Computed values

At the r2SCAN+rVV10 level, the (100) AlCdSbTe surface in Pmn2₁ (against: Si) shows an ionization potential (semilocal DFT) of 5.23 eV and a CBM depth below vacuum (semi-local functional) of 3.69 eV.
When the (110) surface of CdTe (F-43m) is measured, the ionisation energy is 5.79 eV (single crystal, (110) face, 1x1 surface). When CdTe (cubic, F-43m) is measured, the electron affinity is 4.28 eV. At the r2SCAN+rVV10 level, the (110) cadmium telluride surface shows an ionization potential (semilocal DFT) of 5.51 eV and a CBM depth below vacuum (semi-local functional) of 4.35 eV.
According to r2SCAN+rVV10, the (100) Ge₃Se₂S surface in Pnma has an ionization potential (semilocal DFT) of 4.95 eV and a CBM depth below vacuum (semi-local functional) of 3.77 eV.
At the DFT (r2SCAN) level, the (100) gamma-calcium orthogermanate surface (against: SiC) shows an ionization potential (semilocal DFT) of 4.88 eV and a CBM depth below vacuum (semi-local functional) of 0.55 eV.
According to DFT (r2SCAN), the (010) NbSnO₄ surface in Cm (against: water) has an ionization potential (semilocal DFT) of 5.89 eV and a CBM depth below vacuum (semi-local functional) of 4.62 eV.
According to r2SCAN+rVV10, the (100) SiTeS surface in P2₁/c has an ionization potential (semilocal DFT) of 5.46 eV and a CBM depth below vacuum (semi-local functional) of 3.73 eV.
According to r2SCAN+rVV10, the (110) B3 magnesium telluride surface (atoms: as cut, against: water) has an ionization potential (semilocal DFT) of 5.26 eV and a CBM depth below vacuum (semi-local functional) of 2.18 eV.
According to r2SCAN+rVV10, the (110) surface of chalcopyrite LiGaTe2 in I-42d (atoms: as cut) has an ionization potential (semilocal DFT) of 5.33 eV and a CBM depth below vacuum (semi-local functional) of 3.31 eV.
According to r2SCAN+rVV10, the (100) surface of HgCd2SeS2 in Imm2 (against: water) has an ionization potential (semilocal DFT) of 6.01 eV and a CBM depth below vacuum (semi-local functional) of 5.36 eV.
At the DFT (r2SCAN) level, the (110) Ga₂MgSiN₄ surface in Pmn2₁ (remark: about 0.7 eV more on a face of like energy) shows an ionization potential (semilocal DFT) of 5.51 eV and a CBM depth below vacuum (semi-local functional) of 1.92 eV.
At the r2SCAN+rVV10 level, the (010) YSBr surface in Pmmn (atoms: as cut) shows an ionization potential (semilocal DFT) of 5.58 eV and a CBM depth below vacuum (semi-local functional) of 2.37 eV.
At the r2SCAN+rVV10 level, the (111) InY₃O₆ surface in Ia-3 shows an ionization potential (semilocal DFT) of 6.31 eV and a CBM depth below vacuum (semi-local functional) of 3.36 eV.
At the r2SCAN+rVV10 level, the (001) ZrLi₂S₃ surface in C2/m (against: Si) (remark: about 1.3 eV more on a face of like energy) shows an ionization potential (semilocal DFT) of 4.55 eV and a CBM depth below vacuum (semi-local functional) of 2.81 eV.
At the r2SCAN+rVV10 level, the (110) cubic aluminum phosphide surface shows an ionization potential (semilocal DFT) of 5.95 eV and a CBM depth below vacuum (semi-local functional) of 4.09 eV.
According to r2SCAN+rVV10, the (001) surface of BiScS3 in Pnma (against: Si) has an ionization potential (semilocal DFT) of 6.12 eV and a CBM depth below vacuum (semi-local functional) of 4.40 eV.
At the r2SCAN+rVV10 level, the (102) surface of Cu2MgSiTe4 in I-4 shows an ionization potential (semilocal DFT) of 5.17 eV and a CBM depth below vacuum (semi-local functional) of 4.35 eV.